Calculated properties

Crystal; Case; Functional; Remark; Result
organosilicate glass (SiCOH) with 25% of its bridges as Si-CH2-Si (Si32C16O48H32 model); one CO molecule, at one cell's bottleneck, in a ring of 7 Si, 1 C and 6 O atoms, centred 2.02 Å from the nearest atom of the undisturbed glass, closest contact O to H 2.13 Å, at the transition state; r²SCAN+rVV10; the glass is a bond-switching model; "total Bader charge of the molecule -0.03 e; molecular bond distance d_mol 1.136 Å; maximum host-atom displacement 1.20 Å; E_strain (glass) 0.53 eV"
ordinary-density a-SiO2 constructed with a bond-switching algorithm; one triplet O2 molecule, site of lowest insertion energy in one supercell, nearest atom of the unperturbed glass 3.02 Å from its center, tightest contact O–O 3.02 Å, thermal motion neglected; r²SCAN+rVV10; "the glass is a bond-switching model; the search can miss sites where the gas takes an electron or reacts"; "total Bader charge of the molecule -0.02 e; proportion of the isolated molecule's spin that remains localised on it 0.99; molecular bond distance d_mol 1.224 Å; maximum host-atom displacement 0.04 Å; E_strain (glass) 0.00 eV"
organosilicate glass (SiCOH) with one methyl group to each Si (modelled as Si22C22O33H66); one CH4 molecule, at one cell's lowest site, centred 2.07 Å from the nearest atom of the undisturbed glass, closest contact H to H 2.50 Å, at rest; r²SCAN+rVV10; the glass is a bond-switching model; "total Bader charge of the molecule 0.00 e; bond length (maximum over the molecule's bonds) 1.093 Å; maximum host-atom displacement 1.83 Å; E_strain (glass) 0.03 eV"
amorphous sp²-BN; one N2 molecule, site of lowest insertion energy in one supercell, nearest atom of the unperturbed glass 3.06 Å from its center, tightest contact N–N 3.09 Å, thermal motion neglected; r²SCAN+rVV10; "the glass is a bond-switching model; for the intact gas, which may also react with the glass"; "total Bader charge of the molecule -0.04 e; molecular bond distance d_mol 1.114 Å; maximum host-atom displacement 0.05 Å; E_strain (glass) 0.01 eV"
organosilica glass (SiCOH) with Si:CH3 = 3:2 (model composition Si27C18O45H54); one N2 molecule, at the transition state in the bottleneck of one simulation cell, centered 1.83 Å from the nearest atom of the unperturbed glass, shortest contact N···H 2.52 Å; r²SCAN+rVV10; "the glass is a bond-switching model; one of the path's saddles is unconfirmed, so the barrier may be too low; the top is approximate, as no saddle converged"; "total Bader charge of the molecule -0.02 e; molecular bond distance d_mol 1.112 Å; maximum host-atom displacement 0.97 Å; E_strain (glass) 0.27 eV"
amorphous-phase TiSi2O6; one H2 molecule, transition-state structure in a ring of 1 Ti, 7 Si and 8 O atoms at the bottleneck of a single cell, with a closest contact of 2.24 Å (H–O), centered 1.78 Å from the nearest atom in the unperturbed amorphous network; r²SCAN+rVV10; a learned potential made the glass; "total Bader charge of the molecule 0.00 e; molecular bond distance d_mol 0.739 Å; maximum host-atom displacement 0.98 Å; E_strain (glass) 0.15 eV"
phosphosilicate glass (PSG) with P:Si = 1:8 (Si32P4O74 model); one CH4 molecule, transition-state structure in a ring of 9 Si, 1 P and 10 O atoms at the bottleneck of a single cell, with a closest contact of 2.01 Å (H–O), centered 2.23 Å from the nearest atom in the unperturbed amorphous network; r²SCAN+rVV10; the glass is a bond-switching model; "total Bader charge of the molecule 0.01 e; bond length (maximum over the molecule's bonds) 1.089 Å; maximum host-atom displacement 0.71 Å; E_strain (glass) 0.66 eV"
hydrogenated amorphous silicon nitride (SiN:H) with 20% H (modelled as Si44N62H26); one triplet O2 molecule, at one cell's bottleneck, in a ring of 8 Si and 8 N atoms, centred 1.37 Å from the nearest atom of the undisturbed glass, closest contact O to H 1.90 Å, at the transition state; r²SCAN+rVV10; "the glass is a bond-switching model; the search can miss sites where the gas takes an electron or reacts; for the intact gas, which may also react with the glass"; "total Bader charge of the molecule -0.21 e; proportion of the isolated molecule's spin that remains localised on it 0.90; molecular bond distance d_mol 1.243 Å; maximum host-atom displacement 0.71 Å; E_strain (glass) 0.47 eV"
hydrogenated a-SiC containing 42 atom % H (Si40C44H60 supercell); one NO molecule, TS, bottleneck of a single cell, ring of 9 Si + 9 C, center 1.74 Å from nearest unperturbed host atom, min. contact O–H 1.89 Å; r²SCAN+rVV10; "the glass is a bond-switching model; the search can miss sites where the gas takes an electron or reacts; for the intact gas, which may also react with the glass; the gas is partly an ion, which semilocal DFT favours; the barrier is only a lower bound for its path; a lower path may be missing"; "total Bader charge of the molecule -0.37 e; proportion of the isolated molecule's spin that remains localised on it 0.94; molecular bond distance d_mol 1.202 Å; maximum host-atom displacement 0.48 Å; E_strain (glass) 0.46 eV"
amorphous SiCN:H with a hydrogen content of 39 at.% (simulation cell Si36N22C28H54); one triplet O2 molecule, static, min.-energy site, 1 cell, d(center–nearest atom) = 2.69 Å in pristine glass, min. contact d(O···H) = 2.53 Å; r²SCAN+rVV10; "the glass is a bond-switching model; the search can miss sites where the gas takes an electron or reacts"; "total Bader charge of the molecule -0.04 e; proportion of the isolated molecule's spin that remains localised on it 0.99; molecular bond distance d_mol 1.226 Å; maximum host-atom displacement 0.08 Å; E_strain (glass) 0.00 eV"
amorphous-phase ZrO2; one N2 molecule, transition-state structure in the ring of 6 Zr and 6 O forming one cell's limiting constriction, whose centre lies 1.32 Å from the nearest atom of the undistorted network, shortest contact 2.09 Å from guest N to host O; r²SCAN+rVV10; "a learned potential made the glass; bonds of the glass change; for the intact gas, which may also react with the glass; a lower path may be missing"; "total Bader charge of the molecule -0.20 e; molecular bond distance d_mol 1.117 Å; maximum host-atom displacement 1.12 Å; E_strain (glass) 3.78 eV"
Si28B6P4O75 glass (a borophosphosilicate with Si, B and P in the atomic proportions 14:3:2); one N2 molecule, at one cell's bottleneck, in a ring of 5 Si, 1 B, 1 P and 7 O atoms, centred 2.26 Å from the nearest atom of the undisturbed glass, closest contact N to B 2.54 Å, at the transition state; r²SCAN+rVV10; the glass is a bond-switching model; "total Bader charge of the molecule -0.01 e; molecular bond distance d_mol 1.112 Å; maximum host-atom displacement 0.49 Å; E_strain (glass) 0.34 eV"
H-free a-SiO_xC_y with 9 at.% C (cell composition Si42C10O64); one Cl2 molecule, static, min.-energy site, 1 cell, d(center–nearest atom) = 3.08 Å in pristine glass, min. contact d(Cl···O) = 2.71 Å; r²SCAN+rVV10; "the glass is a bond-switching model; for the intact gas, which may also react with the glass"; "total Bader charge of the molecule -0.02 e; molecular bond distance d_mol 1.992 Å; maximum host-atom displacement 0.04 Å; E_strain (glass) 0.01 eV"
Si40O40N18C10H14 model of amorphous SiOCN with 11 at.% hydrogen; one CO2 molecule, at one cell's bottleneck, in a ring of 10 Si, 3 C and 7 O atoms, centred 1.48 Å from the nearest atom of the undisturbed glass, closest contact O to H 2.06 Å, at the transition state; r²SCAN+rVV10; "the glass is a bond-switching model; for the intact gas, which may also react with the glass"; "total Bader charge of the molecule -0.03 e; bond length (maximum over the molecule's bonds) 1.170 Å; maximum host-atom displacement 1.18 Å; E_strain (glass) 0.51 eV"
organosilica glass (SiCOH) with Si:CH3 = 3:1 (model composition Si30C10O55H30); one triplet O2 molecule, static, min.-energy site, 1 cell, d(center–nearest atom) = 2.71 Å in pristine glass, min. contact d(O···H) = 2.76 Å; r²SCAN+rVV10; "the glass is a bond-switching model; the search can miss sites where the gas takes an electron or reacts"; "total Bader charge of the molecule -0.01 e; proportion of the isolated molecule's spin that remains localised on it 0.99; molecular bond distance d_mol 1.224 Å; maximum host-atom displacement 0.07 Å; E_strain (glass) 0.00 eV"
amorphous-phase Si3N4; one H2 molecule, static, min.-energy site, 1 cell, d(center–nearest atom) = 2.55 Å in pristine glass, min. contact d(H···N) = 2.20 Å; r²SCAN+rVV10; "a learned potential made the glass; for the intact gas, which may also react with the glass"; "total Bader charge of the molecule -0.02 e; molecular bond distance d_mol 0.753 Å; maximum host-atom displacement 0.04 Å; E_strain (glass) 0.02 eV"